r²SCAN+rVV10 with HSE06 band edges predicts that a Fm-3m Au(111) contact to I4/mmm Bi2O2Te(101), coincidence cell 3 (remark: this method failed a lab check: a barrier's change between two metals on one substrate) has a p-SBH of 0.639 eV. r²SCAN with HSE06 band edges predicts that the Au3W/a-Al2O3 interface (remark: a learned potential made the glass; doubtful) has a p-SBH of 3.54 eV. r²SCAN+rVV10 with HSE06 band edges gives monolayer Bi2Se3 on VS2 (remark: this method failed a lab check: a barrier's change between two contacts, against spectra) a p-SBH of 0.827 eV. r²SCAN with hybrid band edges predicts that the a-Al0.8Zr0.2O1.37N0.15/4H-SiC interface (remark: a learned potential made the glass) has a ΔEv (barrier for holes) of 2.05 eV. r²SCAN with HSE06 band edges predicts that the CrW/a-ZrO2 interface (remark: a learned potential made the glass; doubtful) has a p-SBH of 3.79 eV. r²SCAN with HSE06 band edges predicts that Pd on amorphous ZrO2 (remark: a learned potential made the glass; doubtful) has a p-SBH of 2.94 eV. r²SCAN with HSE06 band edges gives the AgMn/a-HfO2 interface (remark: a learned potential made the glass; doubtful) a p-SBH of 3.92 eV. r²SCAN with HSE06 band edges predicts that the Ba3Co/a-HfO2 interface (remark: a learned potential made the glass; doubtful) has a p-SBH of 4.58 eV. r²SCAN+rVV10 with HSE06 band edges gives a Fm-3m Al(100) contact to Fm-3m PbTe(100) (remark: this method failed a lab check: a barrier's change between two metals on one substrate) a p-SBH of 0.616 eV. r²SCAN with HSE06 band edges predicts that Ti3Mg on amorphous Al2O3 (remark: a learned potential made the glass; doubtful) has a p-SBH of 4.73 eV. r²SCAN with HSE06 band edges gives the Ba3Ni/a-Al2O3 interface (remark: a learned potential made the glass; doubtful) a p-SBH of 5.10 eV. r²SCAN+rVV10 with HSE06 band edges predicts that a Pm-3m Ti3AlC(100) contact to R-3m Bi2Se3(0001) (remark: this method failed a lab check: a barrier's change between two metals on one substrate) has a p-SBH of 0.598 eV. r²SCAN with HSE06 band edges predicts that TaW on amorphous ZrO2 (remark: a learned potential made the glass; doubtful) has a p-SBH of 3.94 eV. r²SCAN with hybrid band edges gives the a-Si0.8B0.2O1.9/GaN interface (remark: a learned potential made the glass) a ΔEv (barrier for holes) of 2.76 eV. r²SCAN+rVV10 with HSE06 band edges predicts that a Pm-3m Ti3AlN(110) contact to R-3m TlBiS2(10-14) (remark: this method failed a lab check: a barrier's change between two metals on one substrate) has a p-SBH of 0.532 eV. r²SCAN with HSE06 band edges gives the Ti3Cu/a-HfO2 interface (remark: a learned potential made the glass; doubtful) a p-SBH of 4.33 eV. r²SCAN with hybrid band edges predicts that amorphous Mg0.6Be0.4O1 on GaN (remark: a learned potential made the glass) has a ΔEv (barrier for holes) of 1.75 eV. r²SCAN with HSE06 band edges predicts that the Tl3Ir/a-Al2O3 interface (remark: a learned potential made the glass; doubtful) has a p-SBH of 4.65 eV. r²SCAN with HSE06 band edges predicts that the In3Zr/a-ZrO2 interface (remark: a learned potential made the glass; doubtful) has a p-SBH of 4.00 eV. r²SCAN with HSE06 band edges predicts that the Tc3Rh/a-ZrO2 interface (remark: a learned potential made the glass; doubtful) has a p-SBH of 3.62 eV. r²SCAN with hybrid band edges gives the a-Ta0.8Zr0.2O2.4/4H-SiC interface (remark: a learned potential made the glass) a ΔEv (barrier for holes) of 2.04 eV. r²SCAN with hybrid band edges gives the a-Nb0.6Ge0.4O2.3/4H-SiC interface (remark: a learned potential made the glass) a ΔEv (barrier for holes) of 2.75 eV. r²SCAN with hybrid band edges gives the a-Nb0.7Ti0.3O2.35/4H-SiC interface (remark: a learned potential made the glass) a ΔEv (barrier for holes) of 2.38 eV. r²SCAN with hybrid band edges predicts that the a-B0.9Ti0.1O1.55/GaN interface (remark: a learned potential made the glass) has a ΔEv (barrier for holes) of 2.57 eV. r²SCAN with HSE06 band edges predicts that NbZr on amorphous ZrO2 (remark: a learned potential made the glass; doubtful) has a p-SBH of 4.14 eV. r²SCAN with HSE06 band edges gives the InRu/a-SiO2 interface (remark: a learned potential made the glass; doubtful) a p-SBH of 5.22 eV. r²SCAN with hybrid band edges gives the a-Ge0.5Nb0.5O1.37N0.59/4H-SiC interface (remark: a learned potential made the glass) a ΔEv (barrier for holes) of 0.950 eV. r²SCAN+rVV10 with HSE06 band edges gives a Fm-3m Ag(110) contact to R-3m Bi2Se3(0001) (remark: this method failed a lab check: a barrier's change between two metals on one substrate) a p-SBH of 1.29 eV. r²SCAN with HSE06 band edges gives the TaN/a-Al2O3 interface (remark: a learned potential made the glass; doubtful) a p-SBH of 4.62 eV. r²SCAN with HSE06 band edges gives Mo3Hf on amorphous Al2O3 (remark: a learned potential made the glass; doubtful) a p-SBH of 4.46 eV. r²SCAN with HSE06 band edges predicts that the Sb3Mo/a-SiO2 interface (remark: a learned potential made the glass; doubtful) has a p-SBH of 4.75 eV. r²SCAN with hybrid band edges gives amorphous NbTaO5 on 4H-SiC (remark: a learned potential made the glass) a ΔEv (barrier for holes) of 1.90 eV.